PtAl2 (Fm-3m, cubic), magnesium dopant on a platinum site (Mg_Pt), element-rich limits at μ_i = μ_i(pure element) or where a vacancy formation energy reaches zero, other compounds neglected by PBEsol on r²SCAN geometries (remark: not checked against measurements) => solution energy (Pt-rich, Mg from bulk Mg) 3.89 eV, solution energy (Al-rich, Mg from bulk Mg) 1.30 eV
amorphous Ga-Zn oxide (Ga:Zn = 1:1), O atom (neighbours Ga at 1.82 Å (which has 4 O), Zn at 1.89 Å (4 O), Zn at 1.96 Å (4 O)), defect-free, quenched sample 4, 1 eV broadening, energy scale calibrated to ZnO's measured peak by r²SCAN with half a core hole (remark: not checked against measurements; a learned potential made the glass) => peak cross-section of the O K-edge absorption (1st of 2 peaks) 1.26 Mb, peak cross-section of the O K-edge absorption (2nd of 2 peaks) 0.55 Mb
HfO2 (Pca21, orthorhombic), complex formed by a scandium dopant on a hafnium site and an aluminum dopant on a hafnium site (Sc_Hf–Al_Hf), -1 charge state, S = 1/2, symmetry close to C1 by HSE06 hybrid DFT (remark: this charge is never the stable one; the electron may be partly the host's own) => net spin on all the Al atoms -0.01 electrons, net spin on all the Hf atoms -0.01 electrons, net spin on all the O atoms 1.02 electrons, net spin on all the Sc atoms 0.00 electrons
Σ5 (310)[001] symmetric tilt grain boundary in CsCl-type NiAl, uniaxial strain normal to the GB at 0 K (transverse lattice clamped), 112-site supercell, 5.7 Å minimum lateral extent, 13 Å between boundaries, 450 eV cutoff, strain measured from the clean bicrystal by r2SCAN meta-GGA => distance between the Ni-Ni neighbours that the load stretches most (at the highest stress) 3.12 Å, radius of the largest void, to the nearest nucleus (at the highest stress) 2.3 Å, largest lateral slip between neighbouring atoms (at the highest stress) 0.3 Å